Calculated properties

[HSE06] TlFeO3 in Pnma: high-frequency relative permittivity = 6.56, index of refraction = 2.56, birefringence Δn = 0.088, below-bandgap Fresnel reflectance = 0.192, αel = 8.87 Å³ per formula unit
[r²SCAN and HSE06] BaIrF6 in R-3: high-frequency relative permittivity = 2.60, vibrational part of the static dielectric constant = 4.93, index of refraction = 1.61, birefringence Δn = 0.062, below-bandgap Fresnel reflectance = 0.055, αel = 9.49 Å³ per formula unit